Calculated properties

* reaction Si3H8* → SiH3SiHSiH3* + H* on Si-terminated CoSi2(111) precovered with 4.0 (Cp) per nm², slab cell with a surface area of 1.49 nm²: rev-vdW-DF2 (remark: the layer has a lower arrangement that the search missed; the barrier may be too high, as the path starts above the reactants' lowest state) Si-H distance in the transition state (breaking bond) 1.91 Å, magnitude of the transition state's imaginary frequency (rigid slab) 968 cm-1, net Bader charge on the adsorbate in the transition state -0.35 e, zero-point correction to the forward barrier -0.07 eV